Li$_{2}$CaAg$_{2}$As$_{2}$(10$\bar{1}$1) (#166) (7.5 Å slab) was studied in HISS, where its EA equals 2.81 eV. A neutral vacant tungsten site (site 1 of 4) in Ta$_{2}$W$_{4}$CN$_{5}$ (#156) (48-atom supercell) was studied in r2SCAN meta-GGA, where its mean outward displacement of first-shell atoms from the defect site equals 0.050 Å and its max. displacement of host atoms equals 0.145 Å. Ir$_{3}$CoSi$_{2}$(110) (#26) (3.5 Å slab) was studied in r2SCAN meta-GGA, where its electronic DOS in a window of about ±0.2 eV centered on the Fermi energy equals 0.866 states/eV per atom, its spin polarisation near the Fermi level equals -7.41 % and its maximum atom-resolved spin moment equals 1.960 μ_B. In$_{6}$GaTe$_{4}$Se$_{3}$ (#8) was studied in HSE12s, where its electronic DOS in a window of about ±0.4 eV centered on the Fermi energy equals 0.340 states/eV per atom. Within HSE03, a neutral Pt vacancy in PtIn6 (P4/mmm) (28-atom cell) is found to have an electronic DOS in a window of about ±0.4 eV centered on the Fermi energy of 0.427 states/eV per atom. Within r2SCAN+SOC, ordered TaW$_{0.5}$Mo$_{1.5}$N$_{2}$(110) (#99) (8.5 Å slab) is found to have an E$_{vac}$ − E$_{F}$ of 3.65 eV. A neutral Y vacancy (site 1 of 3) in Y5CN4 (R-3m) (30-atom cell, from the pure elements) was studied in r2SCAN meta-GGA, where its energy of formation equals 9.02 eV. The (110) surface of Cs3IrH6 (Fm-3m) (12.7 Å film) was studied in DFT-LDA, where its theoretical direct gap E$_{g}$,dir equals 1.671 eV. V$_{3}$Mo$_{3}$Si$_{2}$(10$\bar{1}$0) (#155) (5.8 Å slab) was studied in r2SCAN+D3(BJ), where its electronic DOS in a window of about ±0.2 eV centered on the Fermi energy equals 0.971 states/eV per atom. Phosphorus incorporated on the antimony sublattice in Zr$_{5}$TaSb$_{2}$ (#15) (on 1 of 8 sublattice sites) was studied in r2SCAN+SOC (remark: doubtful: it includes the strain energy of another functional's geometry), where its energy of substitution equals -0.38 eV. The (001) surface of BeTlCl3 (C2/m) (10.5 Å film) was studied in HSEsol, where its theoretical band gap equals 5.23 eV. Within r2SCAN meta-GGA, Si substituting for Ge in Cu2GeS3 (Imm2) (1 in 5) is found to have an a-axis lattice constant of 3.730 Å, a lattice constant b of 11.07 Å, a c lattice constant of 5.273 Å, a mean dopant–neighbour distance over the 4 closest atoms of 2.174 Å and a volume change per atom of -0.889 %.